Calculated properties

* tetragonal Sn14SiC in #121: PET-OMat-S (machine-learned potential) bulk modulus 40 GPa
* triclinic Cd2CuP2O8 in #2: r²SCAN+D3(BJ)-ATM net moment 0.08 μB per atom
* BaPdInSn2 in I4mm: r2SCAN meta-GGA density of states within about 0.2 eV of the Fermi level 0.359 states/eV per atom
* Sb2OS2 in Cmc21, (110) surface, 7.4 Å film: r2SCAN meta-GGA (remark: doubtful: it includes the strain energy of another functional's geometry) surface energy 0.05 J/m²
* rhombohedral Zr4Co7Ge3Si3 in #160, neutral Si_Co (6-fold site), calculated in a cell of 34 atoms: DFT-LDA density of states within about 0.4 eV of the Fermi level 0.650 states/eV per atom
* tetragonal NbW2Si6 in #139: TM (remark: doubtful: it includes the strain energy of another functional's geometry) energy of formation -0.58 eV per atom
* monoclinic WMoS4 in #8, Sc_Mo (site 1 of 2), site fraction 1/6: r²SCAN+D3(BJ) (remark: doubtful) net spin moment of the cell 0.236 μB, largest spin moment on one atom 0.076 μB
* (10-10)-oriented trigonal Ca2SnTe3 surface in #164, t_film = 11.6 Å: r²SCAN+SOC computed smallest direct gap 1.094 eV
* (001)-oriented orthorhombic Nb3MoRu surface in #63, t_film = 9.0 Å: r²SCAN+SOC density of states within about 0.2 eV of the Fermi level 0.758 states/eV per atom
* orthorhombic LaPd4Ga in #65: r2SCAN meta-GGA density of states within about 0.4 eV of the Fermi level 0.332 states/eV per atom
* (10-10)-oriented trigonal LaScNi2Ga2 surface in #164, t_film = 3.7 Å: r2SCAN meta-GGA surface energy 1.66 J/m²
* monoclinic Ta5Mo2 in #12: r²SCAN+SOC density of states within about 0.2 eV of the Fermi level 0.856 states/eV per atom
* monoclinic AgTeO3 in #12: OFR2 density of states within about 0.4 eV of the Fermi level 0.416 states/eV per atom
* monoclinic Y3Zn9Al2 in #12, Pb_Al, site fraction 1/4: r2SCAN meta-GGA density of states within about 0.4 eV of the Fermi level 0.403 states/eV per atom
* tetragonal K2CdGeO4 in #82: SevenNet-0 (machine-learned potential) (remark: doubtful: it relaxed to a cell whose proportions differ from the given one's by over 8%) bulk modulus 44 GPa
* rhombohedral Sc2SiTe in #166: HSE06 hybrid DFT density of states within about 0.4 eV of the Fermi level 0.129 states/eV per atom
* orthorhombic Fe3Pd13 in #38: HSE06 hybrid DFT density of states within about 0.4 eV of the Fermi level 0.421 states/eV per atom, spin polarisation near the Fermi level -51.91 %, largest spin moment on one atom 3.826 μB
* NaCl-type GdBi: SOGGA largest spin moment on one atom 6.783 μB
* orthorhombic Ga5P2AsSb2 in #44: SG4 (remark: doubtful: it includes the strain energy of another functional's geometry) energy of formation -0.17 eV per atom
* monoclinic In5SnSe6 in #8, distant pair: rMS-RPBEl (remark: doubtful: the average over energy may be far from the value at the Fermi level itself, and can even change the other way) density of states within about 0.4 eV of the Fermi level 0.158 states/eV per atom
* SrMg5 in P6/mmm: HSE06 hybrid DFT density of states within about 0.4 eV of the Fermi level 0.469 states/eV per atom
* In3Al2As5 in C2/m, neutral Al vacancy, 30-atom cell: HISS density of states within about 0.4 eV of the Fermi level 0.411 states/eV per atom
* (110)-oriented tetragonal CrPd8 surface in #139, t_film = 11.6 Å: r²SCAN+rVV10 (remark: not the ground state) density of states within about 0.2 eV of the Fermi level 1.406 states/eV per atom, spin polarisation near the Fermi level 37.86 %, largest spin moment on one atom 3.217 μB
* triclinic KRbAl2As2O in #2: mBEEF computed band gap 2.45 eV